With DFT-r2SCAN, we obtain for Al₈Ge (I4/mmm, no. 139) an energy of formation of 0.07 eV per atom.

Calculations on Sn₄C₃O (Cmmm, no. 65) with AM05 (remark: doubtful: it includes the strain energy of another functional's geometry) yield an energy of formation of 0.66 eV per atom.

Calculations on CrCa₂O₃Cl (P4/nmm, no. 129) with r2SCAN+rVV10 yield a hole mass (harmonic mean over directions) of 2.823 m_e, a shear modulus (Hill average) of 58.18 GPa, a Young's modulus (Hill average) of 142.8 GPa, an elastic constant C11 of 228.0 GPa, an elastic constant C12 of 68.92 GPa and an elastic constant C13 of 46.29 GPa.

With PET-OMAD-S (machine-learned potential), we obtain for AlGaN₂ (P3m1, no. 156) (P3m1 site ordering, fraction of unlike pairs = 38%) a volume of 10.9 Å³ per atom.